{"formula": "ZrTiN2", "sg": "#166", "case": "neutral V(Ti), 28 atoms per supercell, pure elements as reference", "xc": "DFT-PBEsol", "defect formation energy [eV]": 3.50}
{"formula": "BaAl2", "sg": "Fd-3m", "case": "neutral C interstitial, 24-atom cell, Al-rich", "xc": "DFT-r2SCAN", "remark": "doubtful", "defect formation energy [eV]": 0.81}